DFT results

r2SCAN meta-GGA predicts that Ba3FeMo2O9 (P4mm, No. 99) has a volume of 13.3 Å³/atom.
r2SCAN+rVV10 gives AgAuIn2Te2Se2 (C2, No. 5) a volume of 30.2 Å³/atom.
r2SCAN meta-GGA predicts that a (10-10)-oriented surface of SrSn3O4 (P-62c, No. 190) has a surface energy of 0.41 J/m2.
r2SCAN meta-GGA gives LiYMgWN4 (Pna21, No. 33) (remark: without LO-TO splitting) a top optical phonon of 910 cm-1.
r2SCAN+rVV10 gives Li2Sr3Ge3 (Cmcm) a calculated band gap of 0.00 eV.
time-dependent r2SCAN gives W5B4C3 (R3m, No. 160) a main peak of electron energy loss by TDDFT of 27.3 eV.
strained cells' stresses (r2SCAN) gives Cu2SiTe2Se (Cmc21, No. 36) a longitudinal modulus, as AMSET was given it of 99 GPa.
r2SCAN+U predicts that Ca2V2O7 (C2/m, No. 12) has a volume of 14.7 Å³/atom.
r2SCAN meta-GGA gives a (110)-oriented surface of CoBe2Si3 (I4cm, No. 108) (without spin polarization) a surface energy of 0.81 J/m2.
r2SCAN with independent particles and HSE06's gap predicts that Ga8Ge2As8H9Cl8F (P3m1, No. 156) has a spread of the onset of absorption between polarisations of 2.92 eV, an electronic permittivity by independent particles of 5.45, a limiting solar efficiency of a film 500 nm thick of 26.8 % and an absorption coefficient at 589 nm of 1.57 per μm.
HSE06 hybrid DFT predicts that TlAgMn3Te4 (Ima2, No. 46) has a calculated band gap of 1.89 eV.
r2SCAN with the gap of HSE06, with independent particles gives SrLa2Se2S2 (Fdd2, No. 43) a film's extinction coefficient k at 248 nm of 1.59 and a film's refractive index n at 248 nm of 2.84.